First-principles data

r²SCAN run on monoclinic iridium silicide Ir4Si5 in P21/m finished: formation energy = -0.72 eV/atom
r²SCAN run on orthorhombic Mg3Cs2SiAs4 in C222 finished: formation energy = -0.72 eV/atom
r2SCAN+rVV10 run on tetragonal potassium barium gallium telluride KBaGaTe5 in I4/mcm finished: formation energy = -0.94 eV/atom
PBE run on CsZnF3 in R-3m finished: formation energy = -2.51 eV/atom